Sc4Co2NiIr (#166); r2SCAN meta-GGA; absorption cross section per particle volume (C_abs/V) for a small sphere immersed in water, 400 to 700 nm: 14 μm²/μm³; absorption cross section per particle volume (C_abs/V) for a small sphere immersed in water, 700 to 1350 nm: 6.7 μm²/μm³
Y4MgRuCu2 (R-3m); r2SCAN meta-GGA; absorption cross section per particle volume (C_abs/V) for a small sphere immersed in water, 400 to 700 nm: 20 μm²/μm³; absorption cross section per particle volume (C_abs/V) for a small sphere immersed in water, 700 to 1350 nm: 8.3 μm²/μm³
Y2AlTe (Cmcm); r2SCAN+rVV10; absorption cross section per particle volume (C_abs/V) for a small sphere immersed in water, 400 to 700 nm: 21 μm²/μm³; absorption cross section per particle volume (C_abs/V) for a small sphere immersed in water, 700 to 1350 nm: 8.1 μm²/μm³
Ta2BS (P63/mmc); r2SCAN meta-GGA; absorption cross section per particle volume (C_abs/V) for a small sphere immersed in water, 400 to 700 nm: 18 μm²/μm³; absorption cross section per particle volume (C_abs/V) for a small sphere immersed in water, 700 to 1350 nm: 5.3 μm²/μm³
SrPt2Cu3 (#191); r2SCAN meta-GGA; absorption cross section per particle volume (C_abs/V) for a small sphere immersed in water, 400 to 700 nm: 22 μm²/μm³; absorption cross section per particle volume (C_abs/V) for a small sphere immersed in water, 700 to 1350 nm: 6.2 μm²/μm³
LaY3Bi4 (#65); r2SCAN+rVV10; absorption cross section per particle volume (C_abs/V) for a small sphere immersed in water, 400 to 700 nm: 11 μm²/μm³; absorption cross section per particle volume (C_abs/V) for a small sphere immersed in water, 700 to 1350 nm: 4.2 μm²/μm³
La2Cu4Zn3In (#115); r2SCAN meta-GGA; absorption cross section per particle volume (C_abs/V) for a small sphere immersed in water, 400 to 700 nm: 27 μm²/μm³; absorption cross section per particle volume (C_abs/V) for a small sphere immersed in water, 700 to 1350 nm: 4.0 μm²/μm³
InGaSn5 (#123); r2SCAN meta-GGA; absorption cross section per particle volume (C_abs/V) for a small sphere immersed in water, 400 to 700 nm: 4.8 μm²/μm³; absorption cross section per particle volume (C_abs/V) for a small sphere immersed in water, 700 to 1350 nm: 1.4 μm²/μm³